Compound & Space group & Theory & Result \\
\hline
Cs$_2$K$_2$CdAs$_2$ & R$\bar{3}$m, no. 166 & r2SCAN+rVV10 & unsigned quadrupole coupling constant (QCC) of As 76.1 MHz; As NQR frequency ν$_{NQR}$ (highest line) 38.1 MHz \\
Zn$_2$Ga$_5$Al$_2$ & P$\bar{1}$, no. 2 & r2SCAN meta-GGA & unsigned quadrupole coupling constant (QCC) of Al 2.29 MHz; Al NQR frequency ν$_{NQR}$ (highest line) 0.625 MHz \\
TiRhAl & P$\bar{6}$2m, no. 189 & r2SCAN meta-GGA & unsigned quadrupole coupling constant (QCC) of Al 7.78 MHz; Al NQR frequency ν$_{NQR}$ (highest line) 2.28 MHz \\
Yb$_2$SI$_2$ & R$\bar{3}$m, no. 166 & r2SCAN+rVV10 & unsigned quadrupole coupling constant (QCC) of I 103 MHz; I NQR frequency ν$_{NQR}$ (highest line) 30.9 MHz \\
Sr$_2$La$_3$Si$_7$ & P$\bar{6}$2m, no. 189 & r2SCAN meta-GGA & unsigned quadrupole coupling constant (QCC) of La 14.4 MHz; La NQR frequency ν$_{NQR}$ (highest line) 3.07 MHz \\
La$_3$Rh$_4$Bi$_2$Sb$_2$ & P$\bar{3}$m1, no. 164 & r2SCAN meta-GGA & unsigned quadrupole coupling constant (QCC) of Sb 111 MHz; Sb NQR frequency ν$_{NQR}$ (highest line) 33.2 MHz \\
TiMoNi$_{14}$ & P4/mmm, no. 123 & r2SCAN meta-GGA & unsigned quadrupole coupling constant (QCC) of Mo 0.694 MHz; Mo NQR frequency ν$_{NQR}$ (highest line) 0.208 MHz \\
Cr$_2$GeVS$_6$ & R3, no. 146 & r2SCAN meta-GGA & unsigned quadrupole coupling constant (QCC) of V 0.864 MHz; V NQR frequency ν$_{NQR}$ (highest line) 0.178 MHz \\
Na$_2$ZnInF$_8$ & P2/m, no. 10 & r2SCAN meta-GGA & unsigned quadrupole coupling constant (QCC) of Zn 23.4 MHz; Zn NQR frequency ν$_{NQR}$ (highest line) 7.02 MHz; EFG tensor eigenvalue V$_{zz}$ for In 13.8 ×10²¹ V/m²; In-site field-gradient asymmetry parameter 0.84; unsigned quadrupole coupling constant (QCC) of In 258 MHz; In NQR frequency ν$_{NQR}$ (highest line) 40.5 MHz \\
NaTa(AsO$_4$)$_2$ & C2/m, no. 12 & r2SCAN meta-GGA & unsigned quadrupole coupling constant (QCC) of Ta 1036 MHz; Ta NQR frequency ν$_{NQR}$ (highest line) 210 MHz; EFG tensor eigenvalue V$_{zz}$ for As -13.4 ×10²¹ V/m²; As-site field-gradient asymmetry parameter 0.23; unsigned quadrupole coupling constant (QCC) of As 100 MHz; As NQR frequency ν$_{NQR}$ (highest line) 50.6 MHz \\
GdScO$_3$ & R$\bar{3}$c, no. 167 & r2SCAN meta-GGA & unsigned quadrupole coupling constant (QCC) of Sc 10.2 MHz; Sc NQR frequency ν$_{NQR}$ (highest line) 2.20 MHz; EFG tensor eigenvalue V$_{zz}$ for O 2.90 ×10²¹ V/m²; O-site field-gradient asymmetry parameter 0.35; unsigned quadrupole coupling constant (QCC) of O 1.79 MHz; O NQR frequency ν$_{NQR}$ (highest line) 0.526 MHz \\
HgNpGeI$_6$ & P312, no. 149 & r2SCAN+rVV10 & unsigned quadrupole coupling constant (QCC) of I 390 MHz; I NQR frequency ν$_{NQR}$ (highest line) 110 MHz \\
VPt$_6$Zn & P4/mmm, no. 123 & r2SCAN meta-GGA & unsigned quadrupole coupling constant (QCC) of Zn 2.66 MHz; Zn NQR frequency ν$_{NQR}$ (highest line) 0.798 MHz \\
SrCoRhGe$_2$ & I$\bar{4}$m2, no. 119 & r2SCAN meta-GGA & unsigned quadrupole coupling constant (QCC) of Co 29.8 MHz; Co NQR frequency ν$_{NQR}$ (highest line) 6.38 MHz; EFG tensor eigenvalue V$_{zz}$ for Rh -0.95 ×10²¹ V/m²; Rh-site field-gradient asymmetry parameter 0.36; EFG tensor eigenvalue V$_{zz}$ for Ge 7.42 ×10²¹ V/m²; Ge-site field-gradient asymmetry parameter 0.13 \\
SrMg$_4$Cu & Pmma, no. 51 & r2SCAN meta-GGA & unsigned quadrupole coupling constant (QCC) of Cu 5.19 MHz; Cu NQR frequency ν$_{NQR}$ (highest line) 2.93 MHz \\
Sc$_3$Mn$_3$Ge$_2$Si & P$\bar{6}$2m, no. 189 & r2SCAN meta-GGA & unsigned quadrupole coupling constant (QCC) of Mn 24.3 MHz; Mn NQR frequency ν$_{NQR}$ (highest line) 7.09 MHz; EFG tensor eigenvalue V$_{zz}$ for Ge -3.46 ×10²¹ V/m²; Ge-site field-gradient asymmetry parameter 0.54; unsigned quadrupole coupling constant (QCC) of Ge 16.4 MHz; Ge NQR frequency ν$_{NQR}$ (highest line) 2.67 MHz \\